Simulation summary

At the r2SCAN+U level, rhombohedral I8 K3 Na3 Pu1 [R-3m] shows a quadrupole coupling size (Na) of 0.145 MHz and a highest NQR line (Na) of 0.074 MHz.
According to DFT (r2SCAN), hexagonal Ba1 Mn1 S3 [P63/mmc] has an electron density of states mass of 0.73 m_e, an effective density of conduction states at 300 K of 1.6e+19 per cm³, a distance to the next conduction band of its spin of 0.18 eV, a hole mass of 0.73 m_e, a hole density of states mass of 0.75 m_e and an effective density of valence states at 300 K of 1.6e+19 per cm³.
At the DFT (r2SCAN) level, tetragonal Au4 Ba2 Mg1 Si3 [P-4m2] shows a states at the Fermi level of 0.35 per eV per atom.
At the DFT (r2SCAN) level, tetragonal B2 Mn5 Ti2 V1 [P4/mbm] shows a mean Bader charge (Ti) of 1.36 e, a mean Bader charge (V) of 0.52 e, a mean Bader charge (Mn) of -0.20 e and a mean Bader charge (B) of -1.13 e.
At the r2SCAN shifted to the HSE06 gap level, tetragonal Ac1 F8 Na2 Y1 [I-4m2] shows an onset of direct absorption at 1 per μm of 9.06 eV, a calculated onset above band gap of 0.31 eV, an onset of direct absorption at 10 per μm of 9.60 eV, a direct absorption at 589 nm of 0.00 per μm and an efficiency of an ideal solar cell 0.5 μm thick by direct absorption of 0.0 %.
At the DFT (r2SCAN) level, Y4CoTe [Pnma] shows a mean Bader basin volume (Y) of 21.0 Å³, a mean Bader basin volume (Co) of 33.7 Å³ and a mean Bader basin volume (Te) of 39.9 Å³.
At the r2SCAN+U level, triclinic Bi2 Fe1 O8 Pd3 [P-1] shows an electrons per atom (filled shells, Bi 6s) of 1.8, a band centre from the Fermi level (filled shells, Bi 6s) of -9.03 eV, an electrons per atom (filled shells, Bi 6p) of 1.4, a band centre from the Fermi level (filled shells, Bi 6p) of -4.17 eV, an electrons per atom (filled shells, Fe 3d) of 5.7 and a band centre from the Fermi level (filled shells, Fe 3d) of -6.35 eV.
At the r2SCAN+rVV10 level, tetragonal Ce1 I2 La1 O2 [P4mm] shows a quadrupole coupling size (O) of 0.331 MHz and a highest NQR line (O) of 0.099 MHz.
At the DFT (r2SCAN) level, orthorhombic B4 Fe3 Mn1 [Pmm2] shows an elastic constant (C11) of 510 GPa, an elastic constant (C12) of 159 GPa, an elastic constant (C13) of 123 GPa, an elastic constant (C22) of 390 GPa, an elastic constant (C23) of 125 GPa and an elastic constant (C33) of 470 GPa.
At the DFT (r2SCAN) level, monoclinic F1 Hf1 K1 S2 [P21/m] shows an electrons per atom (filled shells, F 2p) of 5.6 and a band centre from the valence band top (filled shells, F 2p) of -4.77 eV.
According to DFT (r2SCAN), the 193Ir Mössbauer spectrum of Fe7Ir [I4/mmm] has an isomer shift against Ir metal (Ir) of 0.83 mm/s.
According to DFT (r2SCAN), trigonal Rh12 Sc2 Si7 [P-3] has a resistivity times mean free path along worst axis of 34.9 ×10⁻¹⁶ Ω m².
At the DFT (r2SCAN) level, tetragonal Ca2 In8 Ir1 [P4/mmm] shows a colour CIELAB (L*) of 88, a colour CIELAB (a*) of -2, a colour CIELAB (b*) of 1 and a colour CIELAB (C*) of 2.
According to DFT (r2SCAN), tetragonal Bi4 C3 Sc10 [I4/mmm] has a states at the Fermi level of 0.69 per eV per atom.
According to DFT (r2SCAN), tetragonal Co1 Mo4 Ta5 [P4/mmm] has an interband ε2 (0.5 eV) of 117, an interband ε2 (0.75 eV) of 50, an interband ε2 (1 eV) of 46, an interband ε2 (1.25 eV) of 32, an interband ε2 (1.5 eV) of 24 and an interband ε2 (2 eV) of 20.
At the DFT (r2SCAN) level, orthorhombic Mg9 Rh2 Y3 [Immm] shows a field gradient Vzz (Rh) of 8.73 ×10²¹ V/m² and a field gradient's asymmetry (Rh) of 0.83.
According to DFT (r2SCAN), tetragonal La5 Si2 Te1 [I4/mcm] has an electrons per atom (filled shells, Te 5s) of 1.6, a band centre from the Fermi level (filled shells, Te 5s) of -12.23 eV, an electrons per atom (filled shells, Te 5p) of 4.3 and a band centre from the Fermi level (filled shells, Te 5p) of -4.11 eV.
According to DFT (r2SCAN), tetragonal La2 Pd1 Pt4 Si3 [P-4m2] has a resistivity times mean free path along worst axis of 36.2 ×10⁻¹⁶ Ω m².
At the DFT (r2SCAN) level, tetragonal C1 Mn2 Ni4 Zn2 [I4/mmm] shows a states at the Fermi level of 0.20 per eV per atom.
At the r2SCAN+rVV10 shifted to the HSE06 gap level, Tl2LaNpS4 [P2/m] shows a refractive index at long wavelengths of 2.57, an electronic permittivity of 6.60, a refractive index at 589 nm of 2.85, a birefringence at long wavelengths of 0.087, a birefringence at 589 nm of 0.258 and an onset of direct absorption at 1 per μm of 2.22 eV.
According to DFT (r2SCAN), tetragonal Ge2 Pd7 Sb1 [I4/mmm] has a colour CIELAB (L*) of 80, a colour CIELAB (a*) of -3, a colour CIELAB (b*) of 6 and a colour CIELAB (C*) of 7.
At the r2SCAN+rVV10 level, Ba4In2Se2S5 [P4/mbm] shows an energy above hull of 0.0 meV/atom, a cohesive energy of 4.55 eV/atom and a density of 4.92 g/cm³.
According to DFT (r2SCAN), tetragonal Ca4 Pd5 Zr1 [P4/mmm] has a bulk modulus of 70 GPa.
At the DFT (r2SCAN) level, trigonal B2 Ga1 Pt9 Y3 [P-3m1] shows an interband ε2 (0.5 eV) of 16, an interband ε2 (0.75 eV) of 35, an interband ε2 (1 eV) of 48, an interband ε2 (1.25 eV) of 38, an interband ε2 (1.5 eV) of 29 and an interband ε2 (2 eV) of 27.